We ran DFT-r2SCAN on orthorhombic B4 Co4 Fe3 Mn1 (Amm2) (remark: doubtful: it includes the strain energy of another functional's geometry) and found that its enthalpy of mixing ΔH_mix from the Fmmm end members FeCoB and MnCoB is 9.599 meV atom⁻¹.